Computed values

tetragonal In2Ga2PAs3 (space group P-4m2), Pb substitutional on Ga (PbGa), 1/8 substitution by TPSS (remark: doubtful: it includes the strain energy of another functional's geometry) -> substitution energy 1.46 eV
Ca4IrO6 (space group R-3c), S substituting for O, 1 in 24 by PBEsol -> substitution energy 2.74 eV
chalcopyrite silver aluminium telluride, Li substitutional on Al (LiAl), 1/8 substitution by PBEsol -> substitution energy 0.64 eV
triclinic Ga6N2PAs3 (space group P1), O substitutional on N (ON) (site 2 of 2), 1/4 substitution by PBEsol -> substitution energy -1.94 eV
Cs2ScTlI6 (space group R-3), Se substituting for I, 1 in 18 by HSE06 (remark: doubtful: it includes the strain energy of another functional's geometry) -> substitution energy 1.55 eV
orthorhombic lanthanum tantalate, Ba substitutional on La (BaLa), 1/4 substitution by LAK (remark: doubtful: it includes the strain energy of another functional's geometry) -> substitution energy 4.19 eV
cubic V6WGe (space group Pm-3), Mo substitutional on W (Mo_W), 1/4 substitution by TM (remark: doubtful: it includes the strain energy of another functional's geometry) -> substitution energy 0.00 eV
cubic Ti3Sn (space group Pm-3m), Ce substitutional on Ti (CeTi), 1/24 substitution by r2SCAN -> substitution energy 0.56 eV
orthorhombic SrN6 (space group Fddd), O substitutional on N (ON) (3-fold site), 1/36 substitution by r2SCAN -> substitution energy -0.57 eV
triclinic Zr2Cu2P3 (space group P-1), As substitutional on P (AsP) (next to 4 Cu and 3 Zr), 1/12 substitution by r2SCAN -> substitution energy 0.58 eV
orthorhombic Ca2MgO3 (space group Immm), S substitutional on O (SO) (site 2 of 2), 1/15 substitution by PBEsol -> substitution energy 3.17 eV
AlNbCN (space group P3m1), Cl substituting for C, 1 in 9 by r2SCAN -> substitution energy -0.39 eV
CdZnS2 (space group Cm), Ga substituting for Cd (site 1 of 2), 1 in 8 by MACE-MPA-0 (machine-learned potential) -> substitution energy 0.25 eV
trigonal Ge3N4 (germanium(IV) nitride) (space group P31c), Ta substitutional on Ge (TaGe) (site 2 of 2), 1/12 substitution by WC (remark: doubtful: it includes the strain energy of another functional's geometry) -> substitution energy -0.24 eV
full-Heusler TiPd2Sn, Ag substitutional on Pd (AgPd), 1/16 substitution by r2SCAN -> substitution energy 1.34 eV
orthorhombic InAlP2 (space group Aem2), Pb substitutional on In (PbIn) (site 1 of 2), 1/8 substitution by r2SCAN -> substitution energy 1.70 eV
Ca2Au4AgAl3 (space group C222), Hg substituting for Al (5-fold site), 1 in 9 by OFR2 (remark: doubtful: it includes the strain energy of another functional's geometry) -> substitution energy 0.82 eV
monoclinic Y3Sc5N8 (space group C2/m), P substitutional on N (PN) (site 1 of 4), 1/16 substitution by PET-OMat-S (machine-learned potential) -> substitution energy 2.65 eV
tetragonal Cu2ZnSnSe4 (CZTSe) (space group I-42m), Pt substitutional on Sn (PtSn), 1/4 substitution by r2SCAN+rVV10 -> substitution energy 1.73 eV
tetragonal Ca5Ge3 (space group I4/mcm), Al substitutional on Ge (AlGe) (9-fold site), 1/12 substitution by r2SCAN+SOC -> substitution energy 1.67 eV
monoclinic Cs2Li3At5 (space group C2/m), Pb substitutional on Li (PbLi) (6-fold site), 1/9 substitution by r2SCAN -> substitution energy 2.45 eV
V8Rh (space group I4/mmm), Ti substituting for V (next to 8 V), 1 in 24 by r2SCAN+rVV10 -> substitution energy 0.36 eV
cubic Be3ZnSe4 (space group P-43m), I substitutional on Se (ISe), 1/32 substitution by HSE06 (remark: doubtful) -> substitution energy 3.34 eV
Y2IrGa3 (space group P63/mmc), Al substituting for Ga, 1 in 18 by r2SCAN+D3(BJ)-ATM+SOC (remark: doubtful: it includes the strain energy of another functional's geometry) -> substitution energy -0.06 eV
zincblende zinc telluride, W substitutional on Zn (WZn), 1/16 substitution by r2SCAN -> substitution energy 4.80 eV
trigonal Ti2W7 (space group P-3m1), vanadium substitutional on W (next to 4 Ti and 10 W), 1/28 substitution by PBEsol -> substitution energy 0.24 eV
trigonal InGa3TeSe3 (space group P3m1), I substitutional on Se (ISe) (site 2 of 3), 1/12 substitution by HSE06+D3(BJ) (remark: doubtful: it includes the strain energy of another functional's geometry) -> substitution energy 1.36 eV
GeBi4Se7 (space group P-3m1), Pb substituting for Bi (site 2 of 2), 1 in 12 by LDA (remark: doubtful: it includes the strain energy of another functional's geometry) -> substitution energy 0.26 eV
chalcopyrite copper gallium telluride, Se substitutional on Cu (SeCu), 1/16 substitution by HSE06 (remark: doubtful: it includes the strain energy of another functional's geometry) -> substitution energy 2.52 eV
tetragonal Al2AsSb (space group I-42d), Pb substitutional on Al (PbAl), 1/20 substitution by SevenNet-0 (machine-learned potential) -> substitution energy 1.04 eV
trigonal Pt2Al3 (space group P-3m1), Li substitutional on Pt (LiPt), 1/12 substitution by r2SCAN -> substitution energy 2.52 eV
tetragonal Mg2CuInS4 (space group I-42m), Cl substitutional on S (ClS), 1/16 substitution by PBEsol -> substitution energy 0.64 eV